Au₂Al (space group I4/mcm) was studied in MS-PBEl (remark: doubtful), where its electronic density of states near the Fermi level (within about 0.2 eV) equals 0.209 states/eV per atom.
PtAl5 (space group P-3m1) was studied in r2SCAN, where its electronic density of states near the Fermi level (within about 0.2 eV) equals 0.358 states/eV per atom, its ħω_p (directional average) equals 7.786 eV, its intraband plasma frequency ωp (E ∥ ab) equals 7.560 eV, its ħω_p,c equals 8.218 eV, its ρ × λ (directional average) equals 9.418 10⁻¹⁶ Ω m² and its basal-plane resistivity scaling figure of merit (ρ0λ) equals 10.21 10⁻¹⁶ Ω m².
SrPb2Bi (space group P4/mmm) (-1.6% biaxial strain in the (110) plane) was studied in r2SCAN, where its electronic density of states near the Fermi level (within about 0.2 eV) equals 0.571 states/eV per atom, its ⟨vF⟩ equals 6.263 10⁵ m/s, its strain energy equals 3.767 meV per atom and its average of the two in-plane principal stresses (tension taken as positive) equals -1.187 GPa.
HgSnSe (space group Cmme) was studied in HSE06, where its electronic density of states near the Fermi level (within about 0.2 eV) equals 0.092 states/eV per atom.
face-centered cubic Pt (+2% [001] uniaxial strain) was studied in WC, where its electronic density of states near the Fermi level (within about 0.2 eV) equals 1.818 states/eV per atom, its ⟨vF⟩ equals 4.222 10⁵ m/s, its ħω_p (directional average) equals 8.770 eV, its intraband plasma frequency ωp (E ∥ ab) equals 8.783 eV, its ħω_p,c equals 8.744 eV and its ρ × λ (directional average) equals 3.504 10⁻¹⁶ Ω m². Measurements on unstrained Pt (Fm-3m) find a plasma energy of 6.6 eV (300 K, infrared Drude fit) and a plasma energy of 5.1 eV.
Within HISS, Zr2Mo3Ir (space group R-3m) is found to have an electronic density of states near the Fermi level (within about 0.2 eV) of 0.577 states/eV per atom.
B1 HfN was studied in LAK, where its electronic density of states near the Fermi level (within about 0.2 eV) equals 0.300 states/eV per atom and its ⟨vF⟩ equals 10.99 10⁵ m/s.
full-Heusler ScPd₂Sn was studied in OFR2, where its electronic density of states near the Fermi level (within about 0.2 eV) equals 0.467 states/eV per atom and its ⟨vF⟩ equals 5.124 10⁵ m/s.
Within optPBE-vdW, RuIrNiAl₃ (space group P3m1) is found to have an electronic density of states near the Fermi level (within about 0.2 eV) of 0.477 states/eV per atom.
LaZnIn₂ (space group P4/mmm) was studied in LDA, where its electronic density of states near the Fermi level (within about 0.2 eV) equals 0.475 states/eV per atom and its ⟨vF⟩ equals 6.255 10⁵ m/s.
Ge₂SiC (space group Pmm2) ((001)-plane biaxial strain: +1.5%) was studied in PBEsol, where its electronic density of states near the Fermi level (within about 0.2 eV) equals 0.218 states/eV per atom, its ⟨vF⟩ equals 9.091 10⁵ m/s, its ħω_p (directional average) equals 5.674 eV and its ρ × λ (directional average) equals 15.10 10⁻¹⁶ Ω m².
Within HSE12s, TaNbWSi6 (space group Fmm2) is found to have an electronic density of states near the Fermi level (within about 0.2 eV) of 0.217 states/eV per atom.